Computed values

compound; symmetry; system; method; remark; result
Cs2CN2; C2/m; -; MACE-MPA-0 (machine-learned potential); -; lowest optical-branch frequency at the BZ center (negative for an imaginary mode) 43.70 cm-1
KNbO3; P4mm; -1% uniaxial strain along [001]; hybrid DFT (HSE06); -; calculated band gap 2.94 eV
BaTeSe₂; No. 99; -; WC; -; lowest optical-branch frequency at the BZ center (negative for an imaginary mode) 43.13 cm-1
TlHBr₂; No. 140; -; hybrid DFT (HSE06); -; calculated band gap 3.11 eV
Cs2Hg3Zr2S8; P-1; -; DFT (PBEsol); -; "harmonic average of the effective mass of holes over crystal directions 2.618 m_0; shear modulus (VRH average) 7.35 GPa; polycrystalline Young's modulus (Hill) 19.11 GPa; Poisson's ratio (Voigt–Reuss–Hill average) 0.300; longitudinal acoustic velocity (polycrystalline average) 2.251 km/s"
aluminum tantalate (AlTaO₄); No. 65; -; DFT-LDA; -; E_form -3.26 eV per atom
bromellite (beryllium oxide); -; -1% [1-100] uniaxial strain; Tersoff (force field); -; "strain-induced change in total energy 1.022 meV atom⁻¹; applied uniaxial stress (σ > 0 for tension) -4.447 GPa"
1T-TiTe2; P-3m1; -; DFT-LDA; without LO-TO splitting; top zone-centre optical mode 278 cm-1
MnNbTe₄; No. 10; -; N12; doubtful: it includes the strain energy of another functional's geometry; E_form -0.20 eV per atom
ScLaO₂; No. 166; at 12 GPa; DFT (r2SCAN); without LO-TO splitting; top zone-centre optical mode 665 cm-1
AlIn₂Sc₃N₆; No. 38; -; SevenNet-l3i5 (machine-learned potential); without LO-TO splitting; top zone-centre optical mode 597 cm-1
orthorhombic nickel germanide; -; under biaxial strain of -0.8% in the (010) plane; hybrid DFT (HSE06); without LO-TO splitting; top zone-centre optical mode 282 cm-1
rock-salt indium monotelluride; -; -; DFT (r2SCAN); -; D(E) averaged from about 0.4 eV below to about 0.4 eV above EF 0.405 states/eV per atom
stannane (SnH₄); No. 15; at 3 GPa; r2SCAN+D3(BJ); -; lowest optical-branch frequency at the BZ center (negative for an imaginary mode) 50.04 cm-1
CuNiSr₂Sb₂; No. 187; -; MACE-MPA-0 (machine-learned potential); -; "shear modulus (VRH average) 29.17 GPa; polycrystalline Young's modulus (Hill) 73.00 GPa; elastic stiffness constant C11 102.8 GPa; elastic stiffness constant C12 42.66 GPa; elastic stiffness constant C13 25.21 GPa; elastic stiffness constant C33 65.40 GPa"
Rb2KInBr4; P2/m; -1% uniaxial strain along [001]; WC; -; "strain-induced change in total energy 0.145 meV atom⁻¹; applied uniaxial stress (σ > 0 for tension) -0.123 GPa"